Within r²SCAN+rVV10, triclinic C8H8CaO8 (space group P-1, no. 2) is found to have an electron effective mass at 12° from the a axis of 1.4 m₀, a me* at 12° from b of 2.4 m₀ and a me* (17° from c*) of 3.3 m₀.
MgMn2O4 (space group P21) was studied in r²SCAN+U, where its electron effective mass along b equals 1.1 m₀, its electron mass 25° off the [101] direction equals 1.2 m₀ and its electron mass 4° off the [10−1] direction equals 14 m₀.
Within r²SCAN+rVV10, triclinic C16H10Br2F4N2 (space group P-1, no. 2) is found to have an electron mass 16° off the [1−1−1] direction of 4.5 m₀, an electron mass 30° off the [111] direction of 10 m₀ and an electron mass 2° off the [1−11] direction of 26 m₀.
Within r²SCAN+U+rVV10, monoclinic KMgTiCl6 (space group C2/c, no. 15) is found to have an effective mass of electrons at an angle of 4° to the normal of the (100) plane of 7.5 m₀ and an electron effective mass along a direction 4° from [001] of 43 m₀.
rhombohedral Zn2ScSbO6 (space group R3, no. 146) was studied in r²SCAN, where its electron eff. mass (ab plane) equals 0.34 m₀ and its electron mass parallel to the c-axis equals 0.38 m₀.
BaIn2Te4 (space group I422) was studied in r²SCAN+rVV10, where its electron eff. mass (ab plane) equals 0.27 m₀ and its electron mass parallel to the c-axis equals 0.24 m₀.
monoclinic Li3CeY2Te6 (space group C2/m, no. 12) was studied in r²SCAN+rVV10, where its me* (3° from c*) equals 0.54 m₀ and its electron effective mass perpendicular to that direction equals 0.49 m₀.
orthorhombic C5H3ClCuN2O2 (space group Pbcm, no. 57) was studied in r²SCAN+rVV10, where its electron mass parallel to the c-axis equals 2.0 m₀ and its electron effective mass along b equals 10 m₀.
Within r²SCAN, Lu5Re2O12 (space group C2/m) is found to have an electron effective mass along b of 0.46 m₀, an electron effective mass along a direction 2° from [001] of 1.8 m₀ and an effective mass of electrons at an angle of 2° to the normal of the (100) plane of 22 m₀.
monoclinic PdP3O9 (space group Cc, no. 9) was studied in r²SCAN, where its effective mass of electrons at an angle of 9° to the normal of the (100) plane equals 3.0 m₀, its electron effective mass along b equals 8.6 m₀ and its electron effective mass along a direction 9° from [001] equals 47 m₀.
orthorhombic CsYMgSe3 (space group Cmcm, no. 63) was studied in r²SCAN+rVV10, where its electron effective mass me* along the a direction equals 0.40 m₀, its electron mass parallel to the c-axis equals 0.70 m₀ and its electron effective mass along b equals 2.7 m₀.
rhombohedral Y7CoI12 (space group R-3, no. 148) was studied in r²SCAN+rVV10, where its electron eff. mass (ab plane) equals 4.6 m₀ and its electron mass parallel to the c-axis equals 1.6 m₀.
orthorhombic RaNpO3 (space group Imma, no. 74) was studied in r²SCAN, where its electron mass parallel to the c-axis equals 3.7 m₀, its electron effective mass along b equals 3.8 m₀ and its electron effective mass me* along the a direction equals 4.7 m₀.
Within r²SCAN+rVV10, tetragonal RbLi2TeCl (space group I4mm, no. 107) is found to have an electron eff. mass (ab plane) of 0.47 m₀ and an electron mass parallel to the c-axis of 0.44 m₀.
Within r²SCAN+rVV10, triclinic C19H15ClN2O (space group P-1, no. 2) is found to have an electron effective mass at 5° from the a axis of 3.1 m₀ and a me* at 5° from b of 14 m₀.
Within r²SCAN+U, GaNbVO6 (space group P42nm) is found to have an electron eff. mass (ab plane) of 3.2 m₀ and an electron mass parallel to the c-axis of 4.6 m₀.
rhombohedral Ca2PBr (space group R-3m, no. 166) was studied in r²SCAN+rVV10, where its electron eff. mass (ab plane) equals 0.46 m₀ and its electron mass parallel to the c-axis equals 0.51 m₀.
triclinic C17H13FN2OS (space group P-1, no. 2) was studied in r²SCAN+rVV10, where its electron mass 5° off the [1−10] direction equals 1.0 m₀ and its electron effective mass at 22° from the a axis equals 15 m₀.
orthorhombic CsCu2H3 (space group Cmcm, no. 63) was studied in r²SCAN, where its electron mass parallel to the c-axis equals 0.42 m₀, its electron effective mass me* along the a direction equals 0.46 m₀ and its electron effective mass along b equals 1.1 m₀.
Within r²SCAN+rVV10, tetragonal Cs2SnBr5F (space group I4mm, no. 107) is found to have an electron eff. mass (ab plane) of 0.42 m₀ and an electron mass parallel to the c-axis of 0.51 m₀.
monoclinic (NH4)2CrO4 (space group C2/m, no. 12) was studied in r²SCAN+rVV10, where its electron effective mass at 5° from the a axis equals 2.7 m₀, its electron effective mass along b equals 4.1 m₀ and its me* (5° from c*) equals 5.0 m₀.
NaOsCl6 (space group P42/m) was studied in r²SCAN+rVV10, where its electron eff. mass (ab plane) equals 11 m₀ and its electron mass parallel to the c-axis equals 5.0 m₀.
GaSnMoO6 (space group P42nm) was studied in r²SCAN+U, where its electron eff. mass (ab plane) equals 1.6 m₀ and its electron mass parallel to the c-axis equals 15 m₀.
Within r²SCAN, rhombohedral CsK2SbF6 (space group R3, no. 146) is found to have an electron eff. mass (ab plane) of 1.4 m₀ and an electron mass parallel to the c-axis of 0.94 m₀.